Task: estimate the DFT-PBEsol result for SrCdH4F8 (F222).
Answer: CBM effective mass 0.61 mₑ

Q: What does MACE-MPA-0 (machine-learned potential) give for Pd3Mn2 (I4/mmm) (remark: not the ground state)?
A: The bulk elastic modulus is 145 GPa.

Task: estimate the DFT-r2SCAN result for Sb substituting for Ta (site 2 of 2) in TiTa2WN4 (P3m1) (25% Sb).
Answer: near-Fermi-level density of states (DOS, window half-width ≈ 0.4 eV) 0.277 states/eV per atom

Task: estimate the DFT-HSE06 result for Al substituting for Si (site 1 of 3) in Co2MoSi3 (R3m) (1 in 12) (remark: doubtful: it includes the strain energy of another functional's geometry).
Answer: substitution energy 0.63 eV

Task: estimate the BEEF-vdW result for a neutral Pt vacancy in FePtPd2 (P4/mmm) (32-atom cell, from the pure elements) (remark: doubtful: it includes the strain energy of another functional's geometry).
Answer: formation enthalpy 1.05 eV

Q: What does DFT (LDA) give for the (100) surface of ZrS (P4/nmm) (16.1 Å film)?
A: The WF is 3.26 eV.

Q: What does DFT-HSE06 give for InCd3Ir2Sr4 (Cm)?
A: The calculated Eg is 0.00 eV.

Task: estimate the DFT-r2SCAN result for In2MgSe2Te2 (C2).
Answer: V/N 32.6 Å^3/atom

Q: What does optB86b-vdW give for Zn substituting for Cu in Ca4Cu (P-421c) (25% Zn)?
A: The near-Fermi-level density of states (DOS, window half-width ≈ 0.4 eV) is 0.971 states/eV per atom.

Q: What does PET-OMAD-S+D3(BJ) (machine-learned potential) give for Hg3Te2S (C2)?
A: The formation energy per atom is -0.11 eV per atom.

Q: What does DFT-PBEsol give for TaIrSi (Pnma)?
A: The near-Fermi-level density of states (DOS, window half-width ≈ 0.4 eV) is 0.315 states/eV per atom.

Q: What does DFT-r2SCAN give for a Pb-on-Tl substitution (PbTl) in Tl2CaO4 (Cmcm) (1 in 12)?
A: The lattice parameter a is 3.336 Å, the cell parameter along the b axis is 11.08 Å, the lattice constant c is 10.57 Å, the average bond length at the dopant site (6 nearest neighbors) is 2.236 Å and the relative variation of the volume per atom is 0.749 %.

Task: estimate the HSE12 result for Hf2ZrS (Cmcm).
Answer: near-Fermi-level density of states (DOS, window half-width ≈ 0.4 eV) 0.371 states/eV per atom

Task: estimate the SCAN+rVV10 result for a (010) film of BaSi2 (about 8 Å thick, with La for the outermost Ba).
Answer: near-Fermi-level density of states (DOS, window half-width ≈ 0.2 eV) 0.323 states/eV per atom

Task: estimate the PET-OMat-S (machine-learned potential) result for NiMnSe2S2 (Cm) (remark: doubtful: it includes the strain energy of another functional's geometry).
Answer: MnNiS4–MnNiSe4 mixing energy (C2/m endmembers as reference) 0.725 meV atom⁻¹

Q: What does PET-OMAD-S (machine-learned potential) give for AlGaBSb3 (Imm2)?
A: The V/N is 24.8 Å^3/atom.

Q: What does MS2 give for MoW2S5Te (P3m1)?
A: The calculated widest DOS gap near the Fermi level EF is 0.454 eV and the calculated E_LUMO − E_HOMO is 0.454 eV.

Q: What does DFT-r2SCAN give for a vanadium-on-Si substitution (10-fold site) in pentaniobium trisilicide (Fmmm) (1 in 12)?
A: The lattice parameter a is 9.332 Å, the cell parameter along the b axis is 9.328 Å, the lattice constant c is 11.93 Å, the average bond length at the dopant site (10 nearest neighbors) is 2.792 Å and the relative variation of the volume per atom is 0.775 %.

Task: estimate the r2SCAN+D3(BJ) result for a sheet of ZrGeSSe3 (Cmc21) (1 layer).
Answer: IP 5.39 eV

Q: What does GAM give for a freestanding sheet of SnVHf2Se8 (P2/m) (1 layer) (remark: not the ground state)?
A: The net magnetic moment μ is 0.11 μ_B/atom.

Task: estimate the DFT-PBEsol result for a freestanding sheet of ordered InSe0.75S0.25.
Answer: CBM effective mass 0.19 mₑ

Q: What does WC give for the Li4OBr2 (100) surface (I4/mmm) (7.8 Å film)?
A: The IP is 5.79 eV.

Q: What does r2SCAN+rVV10 give for a Cu-on-Fe substitution (CuFe) in iron monoaluminide (Pm-3m) (1 in 16) (remark: doubtful)?
A: The near-Fermi-level density of states (DOS, window half-width ≈ 0.4 eV) is 0.656 states/eV per atom, the degree of spin polarisation around EF is -52.37 %, the net spin magnetic moment per cell is 23.25 μB and the largest single-site spin moment (m_max) is 2.898 μB.

Q: What does PET-MAD-S 1.6 (machine-learned potential) give for AlCu2IrSc4 (R-3m)?
A: The formation energy per atom is -0.57 eV per atom.